First-principles data

According to PBEsol on rescaled r2SCAN geometries, the Ti-H pair (Ti on Mo's site and interstitial H) in Mo in #229 (separated by 2.81 Å, 2 host atoms adjacent to both, 4 Mo around H, 108-site supercell) (remark: not checked against measurements) has a binding energy (positive for attraction) of 0.091 eV.

At the r2SCAN+rVV10 level, one Al atom on defect-free freestanding single-layer 1H-MoSe₂ (remark: this method missed its lab check) shows an E_b at the lowest-energy site, relative to the free atom (positive = bound) of 1.36 eV, a transition-state energy relative to the isolated atom, for passage through the sheet of 0.62 eV, an energy change on moving one Al atom from the bulk to its most stable site of 2.37 eV and an energy at the through-sheet saddle point with respect to bulk aluminum of 4.35 eV.

At the HSE06+rVV10 on r2SCAN+rVV10 geometries level, a lone Rh atom on free-standing graphene with a single C vacancy, strained by +4% biaxially (remark: the same calculation in r2SCAN+rVV10 missed its lab check) shows an E_b at the lowest-energy site, relative to the free atom (positive = bound) of 8.83 eV, a transition-state energy relative to the isolated atom, for passage through the sheet of -6.71 eV, an energy change from an adatom on the pristine sheet to the most stable site of -7.15 eV and an energy change from an adatom on the pristine sheet to the transition state for crossing the sheet of -5.03 eV.

According to RPBE on r2SCAN+rVV10 geometries, isolated Zn atom on suspended pristine single-layer h-BN (remark: the same calculation in r2SCAN+rVV10 missed its lab check) has an E_b at the lowest-energy site, relative to the free atom (positive = bound) of -0.10 eV and a transition-state energy relative to the isolated atom, for passage through the sheet of 8.18 eV.

At the rev-vdW-DF2 on r2SCAN+rVV10 geometries level, single Ag atom on freestanding pristine monolayer 1T-ZrS₂ (remark: the same calculation in r2SCAN+rVV10 missed its lab check) shows an E_b at the lowest-energy site, relative to the free atom (positive = bound) of 1.49 eV.

According to RPBE on r2SCAN+rVV10 geometries, a single In adatom on free-standing graphene containing a reconstructed V2(555-777) divacancy (remark: the same calculation in r2SCAN+rVV10 missed its lab check) has an E_b at the lowest-energy site, relative to the free atom (positive = bound) of 1.63 eV, a transition-state energy relative to the isolated atom, for passage through the sheet of 5.94 eV, an energy change from an adatom on the pristine sheet to the most stable site of -1.26 eV and an energy change from an adatom on the pristine sheet to the transition state for crossing the sheet of 6.31 eV.

According to RPBE on rev-vdW-DF2 geometries, W/1H-TaS₂ free-standing monolayer with one S2 double vacancy, both S atoms of a column removed (one W atom) (remark: the same calculation in r2SCAN+rVV10 missed its lab check) has an E_b at the lowest-energy site, relative to the free atom (positive = bound) of 5.85 eV, a transition-state energy relative to the isolated atom, for passage through the sheet of -3.34 eV, an energy change from an adatom on the pristine sheet to the most stable site of -0.81 eV and an energy change from an adatom on the pristine sheet to the transition state for crossing the sheet of 1.71 eV.

According to r2SCAN+rVV10, one Mo atom on free-standing monolayer 1H-WSe2 with a vacancy of one W and all its six Se neighbours (remark: this method missed its lab check; the empty opening is metastable) has an E_b at the lowest-energy site, relative to the free atom (positive = bound) of 6.34 eV, a transition-state energy relative to the isolated atom, for passage through the sheet of -5.89 eV, an energy change on moving one Mo atom from the bulk to its most stable site of -0.35 eV, an energy at the through-sheet saddle point with respect to bulk molybdenum of 0.10 eV, an energy change from an adatom on the pristine sheet to the most stable site of -5.61 eV and an energy change from an adatom on the pristine sheet to the transition state for crossing the sheet of -5.16 eV.

At the r2SCAN+rVV10 level, Sb adatom on freestanding h-BN (monolayer) with a four-atom pore, made by removing one N and its three neighbours, with each of the 6 rim atoms capped by a single H (remark: this method missed its lab check) shows an E_b at the lowest-energy site, relative to the free atom (positive = bound) of 0.23 eV, a transition-state energy relative to the isolated atom, for passage through the sheet of 2.31 eV, an energy change on moving one Sb atom from the bulk to its most stable site of 2.56 eV, an energy at the through-sheet saddle point with respect to bulk antimony of 5.10 eV, an energy change from an adatom on the pristine sheet to the most stable site of -0.07 eV and an energy change from an adatom on the pristine sheet to the transition state for crossing the sheet of 2.47 eV.

According to HSE06+rVV10 on r2SCAN+rVV10 geometries, Sc adatom on a free-standing 1H-WSe₂ monolayer containing a single top-layer Se vacancy (remark: the same calculation in r2SCAN+rVV10 missed its lab check) has an E_b at the lowest-energy site, relative to the free atom (positive = bound) of 4.77 eV, a transition-state energy relative to the isolated atom, for passage through the sheet of -0.51 eV, an energy change from an adatom on the pristine sheet to the most stable site of -3.59 eV and an energy change from an adatom on the pristine sheet to the transition state for crossing the sheet of 0.67 eV.

According to HSE06+rVV10 on r2SCAN+rVV10 geometries, one Nb atom on free-standing monolayer 1H-MoSe2 with one Mo vacancy (remark: the same calculation in r2SCAN+rVV10 missed its lab check) has an E_b at the lowest-energy site, relative to the free atom (positive = bound) of 13.92 eV and an energy change from an adatom on the pristine sheet to the most stable site of -11.66 eV.

According to RPBE on r2SCAN+rVV10 geometries, single Pd atom on freestanding pristine monolayer 1T-SnS₂ (remark: the same calculation in r2SCAN+rVV10 missed its lab check) has an E_b at the lowest-energy site, relative to the free atom (positive = bound) of 2.38 eV and a transition-state energy relative to the isolated atom, for passage through the sheet of -0.36 eV.

At the rev-vdW-DF2 on r2SCAN+rVV10 geometries level, 1T-SnS₂ monolayer, free-standing, with one top-side S point vacancy and one Li atom (remark: the same calculation in r2SCAN+rVV10 missed its lab check) shows an E_b at the lowest-energy site, relative to the free atom (positive = bound) of 3.21 eV, a transition-state energy relative to the isolated atom, for passage through the sheet of -1.34 eV, an energy change from an adatom on the pristine sheet to the most stable site of -0.39 eV and an energy change from an adatom on the pristine sheet to the transition state for crossing the sheet of 1.48 eV.

At the r2SCAN meta-GGA level, the Al-H pair (Al on Cu's site and interstitial H) in Cu in Fm-3m (108-site supercell) (remark: not checked against measurements) shows an E_b of the most stable configuration found (E_b > 0 for attraction) of 0.003 eV.

At the HSE06+rVV10 on r2SCAN+rVV10 geometries level, one lead atom on free-standing monolayer 1H-WS₂ with one tungsten vacancy (remark: the same calculation in r2SCAN+rVV10 missed its lab check) shows an E_b at the lowest-energy site, relative to the free atom (positive = bound) of 4.02 eV, a transition-state energy relative to the isolated atom, for passage through the sheet of -2.59 eV, an energy change from an adatom on the pristine sheet to the most stable site of -3.08 eV and an energy change from an adatom on the pristine sheet to the transition state for crossing the sheet of -1.64 eV.

At the PBEsol on rescaled r2SCAN geometries level, the Ti-Ti pair (Ti on Ru's site) in Ru in #194 (96-site supercell, pair separation 5.06 Å, ideal site separation 5.06 Å, 1 common host neighbor) (remark: the same calculation in r2SCAN missed its lab check on indium's pairs in Cu and Ag) shows a binding energy (positive for attraction) of -0.005 eV.

According to HSE06+rVV10 on r2SCAN+rVV10 geometries, single Mo atom on freestanding pristine monolayer InSe (remark: the same calculation in r2SCAN+rVV10 missed its lab check) has an E_b at the lowest-energy site, relative to the free atom (positive = bound) of 2.63 eV.

At the HSE06+rVV10 on r2SCAN+rVV10 geometries level, Mn adatom on freestanding h-BN (monolayer) with a four-atom pore, made by removing one N and its three neighbours, with each of the 6 rim atoms capped by a single H (remark: the same calculation in r2SCAN+rVV10 missed its lab check) shows an E_b at the lowest-energy site, relative to the free atom (positive = bound) of 0.23 eV, a transition-state energy relative to the isolated atom, for passage through the sheet of 1.33 eV, an energy change from an adatom on the pristine sheet to the most stable site of -0.05 eV and an energy change from an adatom on the pristine sheet to the transition state for crossing the sheet of 1.51 eV.

At the RPBE on rev-vdW-DF2 geometries level, one tin atom on free-standing monolayer 1H-TaS₂ with one tantalum vacancy (remark: the same calculation in r2SCAN+rVV10 missed its lab check) shows an E_b at the lowest-energy site, relative to the free atom (positive = bound) of 4.62 eV, a transition-state energy relative to the isolated atom, for passage through the sheet of -3.63 eV, an energy change from an adatom on the pristine sheet to the most stable site of -1.51 eV and an energy change from an adatom on the pristine sheet to the transition state for crossing the sheet of -0.52 eV.

At the rev-vdW-DF2 on r2SCAN+rVV10 geometries level, lone copper atom on a free-standing one-layer 1H-WS₂ membrane with a top-side S vacancy dimer (remark: the same calculation in r2SCAN+rVV10 missed its lab check) shows an E_b at the lowest-energy site, relative to the free atom (positive = bound) of 2.79 eV, a transition-state energy relative to the isolated atom, for passage through the sheet of 1.49 eV, an energy change from an adatom on the pristine sheet to the most stable site of -1.68 eV and an energy change from an adatom on the pristine sheet to the transition state for crossing the sheet of 2.60 eV.

At the rev-vdW-DF2 on r2SCAN+rVV10 geometries level, one Pd atom on free-standing monolayer h-BN with a 21.8° tilt boundary of pentagons and heptagons, with B-B bonds (remark: the same calculation in r2SCAN+rVV10 missed its lab check) shows an E_b at the lowest-energy site, relative to the free atom (positive = bound) of 1.84 eV, a transition-state energy relative to the isolated atom, for passage through the sheet of 1.87 eV, an energy change from an adatom on the pristine sheet to the most stable site of -0.74 eV and an energy change from an adatom on the pristine sheet to the transition state for crossing the sheet of 2.98 eV.

At the rev-vdW-DF2 level, Cs/1H-TaS₂ free-standing monolayer with one S2 double vacancy, both S atoms of a column removed (one Cs atom) (remark: the same calculation in r2SCAN+rVV10 missed its lab check) shows an E_b at the lowest-energy site, relative to the free atom (positive = bound) of 3.43 eV, a transition-state energy relative to the isolated atom, for passage through the sheet of 1.75 eV, an energy change on moving one Cs atom from the bulk to its most stable site of -2.71 eV, an energy at the through-sheet saddle point with respect to bulk cesium of 2.46 eV, an energy change from an adatom on the pristine sheet to the most stable site of 0.18 eV and an energy change from an adatom on the pristine sheet to the transition state for crossing the sheet of 5.36 eV.

At the r2SCAN+rVV10 on rev-vdW-DF2 geometries level, one Cr atom on free-standing monolayer 1H-TaS2 with one S vacancy in the upper face (remark: this method missed its lab check; noisy, as this method makes the sheet falsely magnetic) shows an E_b at the lowest-energy site, relative to the free atom (positive = bound) of 2.96 eV, a transition-state energy relative to the isolated atom, for passage through the sheet of -0.02 eV, an energy change from an adatom on the pristine sheet to the most stable site of 0.11 eV and an energy change from an adatom on the pristine sheet to the transition state for crossing the sheet of 3.05 eV.

At the r2SCAN+rVV10 level, one Ir atom on free-standing pristine monolayer h-BN (remark: this method missed its lab check) shows an E_b at the lowest-energy site, relative to the free atom (positive = bound) of 1.06 eV, a transition-state energy relative to the isolated atom, for passage through the sheet of 4.83 eV, an energy change on moving one Ir atom from the bulk to its most stable site of 6.52 eV and an energy at the through-sheet saddle point with respect to bulk iridium of 12.41 eV.